Simulation summary

compound, symmetry, system, theory, remark, result
rhombohedral Pb₃SnS₃Se, R3m, -, r²SCAN, -, volume 27 A^3/atom
ZrSn3Se8, P2/m, on the lattice of VSn3Se8, r2SCAN+D3(BJ), without LO-TO splitting, highest Γ-point phonon frequency 268 1/cm
monoclinic CaCu₂Sn₂, C2/m, -, PBEsol, -, volume 21 A^3/atom
tetragonal HfMnAu₄, P4/mmm, at 16 GPa, HSE06, -, calculated band-gap energy 0.0 eV
rhombohedral Ca₂TlIO₆, R3, -, r²SCAN, -, low-frequency dielectric constant 11
tetragonal CaPdAl, P4/nmm, -, PBEsol, -, phonon-limited in-plane resistivity ρ_ab at room temperature 9.995 μΩ cm; phonon-induced electrical resistivity in the c direction at room temperature 40.55 μΩ cm; electron-phonon coupling constant λ 0.327; electronic MFP λ_e (T = 300 K) 9.509 nm
tetragonal Hf₃TaPd₂, P4mm, -, r²SCAN, -, "D(E) averaged from about 0.2 eV below to about 0.2 eV above E_F 0.596 states/eV per atom; orientationally averaged unscreened plasma frequency 3.655 eV; Drude ħω_p (ab-plane component) 3.959 eV; c-axis Drude plasma frequency 2.957 eV; product of resistivity and electron mean free path, averaged over directions 18.66 10⁻¹⁶ Ω m²; ρ_0λ within the basal plane 17.05 10⁻¹⁶ Ω m²"
tetragonal NaZnAsO₄, I4̄, +1% uniaxial strain along [100], HSE06, -, calculated E_g^dir 5.175 eV